Task: estimate the optPBE-vdW result for Sr2UCu2S5 [C2/m].
Answer: net magnetization 0.20 μB per atom

Task: estimate the MS-B86bl result for Ba4AgGaO6 [Cmcm] (at a pressure of 20 GPa).
Answer: calculated lowest direct band-gap energy E_dir 2.292 eV

Task: estimate the rVV10 result for C6H8N2O3 [C2/c].
Answer: calculated lowest direct band-gap energy E_dir 3.054 eV

Task: estimate the HSE06 result for CaAgAs [P63mc].
Answer: calculated lowest direct band-gap energy E_dir 0.511 eV

Q: What does mBEEF give for Sr2FeTaO6 [P4/mmm] (remark: doubtful: the k-mesh, or the interpolation on it, may be too coarse)?
A: The largest local magnetic moment (spin contribution) is 4.013 μB.

Q: What does MGGAC give for ZnAg2C2O6 [P-3]?
A: The m_e* is 0.60 m_e.

Task: estimate the BEEF-vdW result for Cr8Al [I4/mmm].
Answer: density of electronic states g(E) within roughly 0.2 eV on either side of the Fermi level 0.737 states/eV per atom

Q: What does PET-OMat-S (machine-learned potential) give for MoTeSe [Pmn2_1]?
A: The minimum optical phonon frequency ω_min at the Γ point (imaginary modes negative) is 91.72 cm-1.

Task: estimate the r²SCAN+SOC result for HfMoSe4 [Cm].
Answer: density of electronic states g(E) within roughly 0.2 eV on either side of the Fermi level 0.529 states/eV per atom

Q: What does PBE0 give for Y4HfGe3O14 [R-3m]?
A: The calculated lowest direct band-gap energy E_dir is 6.132 eV.

Task: estimate the r2SCAN result for Ta2WCo9 [R3m] (+1.5% (10-10) biaxial strain, out-of-plane dimension fixed).
Answer: mean nearest-neighbour distance 2.476 angstrom, shortest Ta–X distance (X in the first shell) 2.553 angstrom and largest Ta–ligand distance in the first coordination shell 2.630 angstrom

Q: What does HSE06 give for In2Ga2BSb5 [R3m]?
A: The calculated VBM–CBM gap is 0.00 eV.

Task: estimate the PBEsol result for Ta2V2C3 [R3m].
Answer: E_form -0.51 eV/atom

Task: estimate the PBEsol result for MnCo2Ni9 [I4/mmm] (ordered, space group I4/mmm, 56% unlike pairs).
Answer: density of electronic states g(E) within roughly 0.4 eV on either side of the Fermi level 1.243 states/eV per atom, spin polarisation in the vicinity of the Fermi level -56.01 %, largest local magnetic moment (spin contribution) 3.187 μB and energy relative to the P4/mmm ordering 0.230 meV per atom

Task: estimate the PBEsol result for SiSTe [P2/m].
Answer: calculated VBM–CBM gap 0.00 eV

Task: estimate the HSE06 result for NpAl3 [Pm-3m] (under uniaxial strain of +4.5% in the [110] direction, other dimensions fixed) (remark: not the ground state).
Answer: net magnetization 1.01 μB per atom

Q: What does r²SCAN+SOC give for NiPtO4 [P-3m1] (ε_[0001] = -2%, uniaxial)?
A: The orientationally averaged effective hole mass (harmonic average) is 2.574 m_e.

Q: What does rVV10 give for C10H8As3O6Nb [C2]?
A: The volume is 13.6 Å3/atom.

Task: estimate the DD-r²SCANH result for AgC6F5 [Cmcm].
Answer: calculated VBM–CBM gap 5.71 eV

Task: estimate the GW (G0W0 from r²SCAN) result for C2H2Cl4 [P2_1/c] (at a pressure of 2 GPa).
Answer: calculated lowest direct band-gap energy E_dir 8.143 eV

Task: estimate the r2SCAN result for Zr4Pt4SiGe3 [Pm].
Answer: compression modulus 184 GPa

Q: What does PBE+U give for Eu2Y4FeCu [Pmc2_1]?
A: The largest local magnetic moment (spin contribution) is 6.800 μB.

Task: estimate the rVV10 result for C6H2I4 [P2_1/c].
Answer: volume 20.6 Å3/atom

Q: What does PBEsol give for PtAuNiGa [P4/nmm]?
A: The unit cell dimension a is 3.934 angstrom, the c is 7.283 angstrom, the mass density is 15.34 g/cm³ and the mean nearest-neighbour distance is 2.646 angstrom.

Task: estimate the GW (G0W0 from LDA) result for ScF3 [Pm-3m] (-3% uniaxial strain along [110]).
Answer: calculated lowest direct band-gap energy E_dir 11.60 eV

Task: estimate the r²SCAN+rVV10 result for GeC [P6_3/mmc] (ε_[0001] = -1.2%, uniaxial).
Answer: strain energy per atom 0.330 meV per atom and uniaxial normal stress (compression negative) -0.427 GPa

Q: What does r2SCAN give for EuPtGe3 [I4mm] (+2.25% shear strain between [100] and [001])?
A: The calculated VBM–CBM gap is 0.00 eV.

Task: estimate the N12 result for Zr2Hf4TaMoGe4 [I4mm].
Answer: calculated VBM–CBM gap 0.00 eV

Task: estimate the PBEsol result for Zn3CuO [Pm-3m].
Answer: mass density 6.824 g/cm³, mean nearest-neighbour distance 2.200 angstrom, unit cell dimension a 4.063 angstrom and mean Zn-site bond distance (CN = 2) 2.032 angstrom

Q: What does r2SCAN give for Na2TeF6 [P-31m] (ordered, space group P-31m, 67% unlike pairs)?
A: The median ħω of optical transitions is 8.894 eV and the energy relative to the P312 ordering is -27.59 meV per atom.

Task: estimate the GLLB-SC result for H2Ca2O3 [P-3m1] (-0.8% uniaxial strain along [11-20]).
Answer: calculated VBM–CBM gap 7.71 eV

Q: What does r²SCAN+D3(BJ) give for CSe2 [P4_2/mnm] (remark: doubtful)?
A: The m_e* is 1.13 m_e.